Formula	Space group	Case	Functional	Remark	Result
MgZnSe2	R3m	-	TASK	-	hole mass (harmonic mean over directions) 0.458 m_e
scandium tantalate (ScTaO₄)	Pc	P = 3 GPa	vdW-DF-C09	doubtful	hole mass (harmonic mean over directions) 2.427 m_e
Cs2S	P42/mnm	-	PBEsol+D3(BJ)	-	hole mass (harmonic mean over directions) 1.266 m_e
KYTi2O6	Amm2	-	GGA-PBE	-	hole mass (harmonic mean over directions) 1.401 m_e
PZT 50/50 (Pb₂ZrTiO₆)	I4mm	-	GGA-PBEsol	-	hole mass (harmonic mean over directions) 0.502 m_e
ordered Hf₀.₂₅Zr₀.₇₅O₂	P1	-	GGA-PBEsol	doubtful	hole mass (harmonic mean over directions) 2.699 m_e
SnSi4Ge5	Cm	+2.4% uniaxial strain along [001], other dimensions held	GGA-PBEsol	doubtful: the gap is so narrow that the bands may be inverted	hole mass (harmonic mean over directions) 0.089 m_e
ZrSi3C4	P3m1	-	r²SCAN+rVV10	-	hole mass (harmonic mean over directions) 2.071 m_e
PbHfSr₂O₆	Fm-3m	-	GGA-PBE	-	hole mass (harmonic mean over directions) 1.286 m_e
thortveitite-type cadmium pyroarsenate	-	-0.75% (001) biaxial strain	DFT-LDA	-	hole mass (harmonic mean over directions) 1.552 m_e; energy relative to the unstrained cell 0.456 meV/atom; mean in-plane stress, positive in tension -0.730 GPa
AlIn₂N₃	Cmc2₁	-	PBEsol+D3	-	hole mass (harmonic mean over directions) 0.314 m_e
VTa₃O₁₀	Pm	-	r²SCAN+D3(BJ)	-	hole mass (harmonic mean over directions) 2.436 m_e